Compound; Symmetry; Case; Theory; Remark; Energy gap Eg at the strain where the r2SCAN stress is largest (top of the filled states to bottom of the empty states, vanishing if the solute adds free electrons or holes) [eV]
Si; Fd-3m; ordered substitutional alloy with B occupying 1/16 of the Si sites, electrically neutral F-43m cell of Si15B, tensile test along [111], fully relaxed apart from the imposed strain; HSE06 on r²SCAN geometries; on a coarse k-mesh that may miss the band edges; 0.00